First-principles data

zinc at the (21-31) twin interface in hexagonal close-packed ruthenium, substitutional solute on the Ru site, 3.21 atoms nm⁻²
functional: r²SCAN
shortest Zn-Ru distance: 2.63 Å
Bader charge of the Zn solute: 0.31 e
expansion normal to the boundary, relative to the clean one: 0.05 Å